DFT results

At the DFT-PBEsol level, Y6O6TeS2 (No. 162) (on the lattice of Sm6O6TeS2) shows a hole mass (harmonic mean over directions) of 0.687 m_e.
At the r²SCAN+rVV10 level, orthorhombic Bi2S3 (-1.5% biaxial strain in the (100) plane) shows a hole mass (harmonic mean over directions) of 2.491 m_e.
At the r²SCAN+D3(BJ) level, C4H8CuN2O4 (No. 14) (at 6 GPa) shows a hole mass (harmonic mean over directions) of 3.317 m_e and a largest spin moment on one atom of 0.669 μB.
According to mTASK, Au2GeSe3 (Cmc21) (+1.5% biaxial strain in the (100) plane) has a hole mass (harmonic mean over directions) of 0.844 m_e.
At the DFT (LDA) level, Na2H4InO4Br (No. 129) (on the lattice of Na2H4InO4Cl) (remark: doubtful) shows a hole mass (harmonic mean over directions) of 1.305 m_e.
At the DFT-HSE06 level, CsSrCO3F (No. 187) (-1% biaxial strain in the (11-20) plane) (remark: doubtful) shows a hole mass (harmonic mean over directions) of 2.161 m_e.
According to DFT (LDA), Ca2GeO4 (No. 40) has a hole mass (harmonic mean over directions) of 1.125 m_e.
According to r²SCAN+rVV10, HfSn2S5Se (No. 8) (remark: doubtful) has a hole mass (harmonic mean over directions) of 0.468 m_e.
At the mBJ level, Ge4SSe3 (No. 6) (-1% uniaxial strain along [010]) shows a hole mass (harmonic mean over directions) of 1.062 m_e.
At the DFT-r2SCAN level, Hf3Si3N8 (C2) (remark: doubtful) shows a hole mass (harmonic mean over directions) of 3.554 m_e.
At the DFT-PBEsol level, wurtzite ZnTe (No. 186) (+3% biaxial strain in the (11-20) plane) shows a hole mass (harmonic mean over directions) of 0.197 m_e, an energy relative to the unstrained cell of 13.76 meV/atom and a mean in-plane stress, positive in tension of 2.773 GPa. Experiment gives unstrained ZnTe (zincblende, F-43m) a hole mass of 0.68 m_e (300 K).
At the DFT-PBEsol level, Ga2InP3 (P3m1) shows a hole mass (harmonic mean over directions) of 0.239 m_e.